{"formula": "dissociative ionization of gaseous AgCl(NH3) by electron impact to give AgCl + NH3⁺ + 2 e⁻", "xc": "ωB97M-V//ωB97X-D3(BJ)", "remark": "not checked against measurements", "reaction threshold energy from thermochemistry at 0 K [eV]": 11.32}
{"formula": "H-loss channel forming WF2⁻ in DEA to gaseous WHF2", "xc": "ωB97M-V//ωB97X-D3(BJ)", "remark": "not checked against measurements; a ground state's spin is unsure", "reaction threshold energy from thermochemistry at 0 K [eV]": 1.46}
{"formula": "gas-phase ion-pair formation e⁻ + TiCl2(OMe)2 → TiCl(OMe)2⁺ + Cl⁻ + e⁻", "xc": "r2SCAN-D4//ωB97X-D3(BJ)", "remark": "not checked against measurements", "reaction threshold energy from thermochemistry at 0 K [eV]": 7.94}
{"formula": "gas-phase ion-pair formation e⁻ + Al(vinyl)Cl2 → Al(vinyl)Cl⁺ + Cl⁻ + e⁻", "xc": "PBE0-D3(BJ)//ωB97X-D3(BJ)", "remark": "not checked against measurements", "reaction threshold energy from thermochemistry at 0 K [eV]": 8.52}
{"formula": "electron-attachment-induced CO loss from gas-phase RuBr(CO)3 giving RuBr(CO)2⁻", "xc": "r2SCAN-D4//ωB97X-D3(BJ)", "remark": "not checked against measurements", "reaction threshold energy from thermochemistry at 0 K [eV]": -1.39}
{"formula": "the gas-phase dissociative electron attachment e⁻ + AsOF → AsF + O⁻", "xc": "r2SCAN-D4//ωB97X-D3(BJ)", "remark": "not checked against measurements", "reaction threshold energy from thermochemistry at 0 K [eV]": 4.04}
{"formula": "the gas-phase dissociative ionization e⁻ + SiMe → Si⁺ + CH3 + 2 e⁻", "xc": "CCSD(T)//ωB97X-D3(BJ)", "remark": "not checked against measurements", "reaction threshold energy from thermochemistry at 0 K [eV]": 11.04}
{"formula": "gas-phase dissociative ionization e⁻ + SiH2(nBu) → SiH(nBu)⁺ + H + 2 e⁻", "xc": "r2SCAN-D4//ωB97X-D3(BJ)", "remark": "not checked against measurements", "reaction threshold energy from thermochemistry at 0 K [eV]": 10.30}
{"formula": "gas-phase dissociative electron attachment e⁻ + SnH2Et → SnH2⁻ + C2H5", "xc": "r2SCAN-D4//ωB97X-D3(BJ)", "remark": "not checked against measurements", "reaction threshold energy from thermochemistry at 0 K [eV]": 0.16}
{"formula": "the gas-phase dissociative electron attachment e⁻ + Mo(CO)2(PF3) → Mo(CO)2⁻ + PF3", "xc": "r2SCAN-D4//ωB97X-D3(BJ)", "remark": "not checked against measurements", "reaction threshold energy from thermochemistry at 0 K [eV]": 1.14}
{"formula": "gas-phase dissociative ionization e⁻ + AlMeI2 → AlMeI⁺ + I + 2 e⁻", "xc": "ωB97M-V//ωB97X-D3(BJ)", "remark": "not checked against measurements", "reaction threshold energy from thermochemistry at 0 K [eV]": 10.14}
{"formula": "gas-phase ion-pair dissociation e⁻ + AlH(NCO) → Al(NCO)⁺ + H⁻ + e⁻", "xc": "CCSD(T)//ωB97X-D3(BJ)", "remark": "not checked against measurements", "reaction threshold energy from thermochemistry at 0 K [eV]": 9.96}